Calculated properties

formula  system  method  remark  segregation energy from the same sort of site in bulk NiAl (negative if bound) (most stable site) [eV]
NiAl (CsCl prototype) with Al replaced by S at the Σ5 [001](310) STGB  solute coverage 1.29 atoms/nm²  r2SCAN meta-GGA  not checked against measurements  -1.66